r2SCAN gives YCo2ScO6 [P31m] a maximum local magnetic moment of 2.76 μ_B, a saturation magnetization of 0.07 T and an energy advantage of parallel spin alignment over the best alternative arrangement of -117 meV per magnetic atom.

r2SCAN+rVV10 predicts that GaNbWS5 [P3] has a maximum local magnetic moment of 1.07 μ_B, a saturation magnetization of 0.00 T and an energy advantage of parallel spin alignment over the best alternative arrangement of -1 meV per magnetic atom.